When the 121Sb Mössbauer spectrum of Ag2Au6Sb [No. 12] is calculated with DFT (r2SCAN), the Sb Mössbauer shift δ (w.r.t. InSb) is -3.74 mm/s, the Sb Mössbauer quadrupole coupling constant e²qQ is 4.17 mm/s, the EFG tensor eigenvalue Vzz for Sb is -9.52 ×10²¹ V/m² and the EFG asymmetry (Sb) is 0.18.
We ran DFT (r2SCAN) on Ta2WCr [P4/mmm] and found that its Fermi-level DOS including spin-orbit effects is 0.82 per eV per atom and its atomisation energy per atom including spin-orbit effects is 6.51 eV/atom.
When ZnNiP2O7 [No. 2] is calculated with r2SCAN+U, the Néel temperature is 9.0 K, the magnetic ordering temperature in the mean-field approximation is 17 K, the TCW is -1.9 K, the magnon bandwidth is 6.3 meV, the maximum magnon propagation speed is 1.7 km/s and the minimum magnon velocity v_min is 0.58 km/s.
We ran DFT (r2SCAN) on YAlB4 [No. 55] and found that its shortest B–B distance is 1.72 Å, its nearest-neighbour bond length d(Al–B) is 2.29 Å and its nearest-neighbour bond length d(Y–B) is 2.64 Å.
When LiFe3Cl8 [No. 12] is calculated with hybrid DFT (HSE06), the calculated minimum direct energy gap is 1.74 eV.
We ran DFT (r2SCAN) on SrCu2Ga [No. 166] and found that its lightness (L*) is 81, its a* is 8, its CIELAB b* is 8 and its C*ab is 12.
When Na2CaHfSe4 [No. 10] is calculated with DFT (r2SCAN), the band gap Eg neglecting spin-orbit coupling (r2SCAN) is 1.20 eV.
We ran r2SCAN+rVV10 on C20H14ClNO4 [No. 2] and found that its mean C Bader volume is 9.6 Å³, its mean H Bader volume is 6.4 Å³, its mean O Bader volume is 15.9 Å³, its mean N Bader volume is 10.6 Å³ and its mean Cl Bader volume is 28.6 Å³.
When HgZr2I4 [C2/m] is calculated with r2SCAN+rVV10, the nearest-neighbour bond length d(Zr–I) is 2.92 Å and the nearest-neighbour bond length d(Hg–I) is 3.73 Å.
We ran r2SCAN+rVV10 shifted to the HSE06 gap on C8H10BaN2O7 [No. 15] and found that its long-wavelength index of refraction is 1.66, its ε∞ is 2.76, its refractive index at a wavelength of 589 nm is 1.68, its long-wavelength Δn is 0.143, its birefringence value (Δn) at λ = 589 nm is 0.157 and its Abbe value is 48.
When Y6Pt2S [No. 14] is calculated with DFT (r2SCAN), the total spin moment (SOC included) is 1.08 μB per formula unit.
We ran DFT (r2SCAN) on LaMnGe2 [No. 63] and found that its volume is 21 Å³ per atom.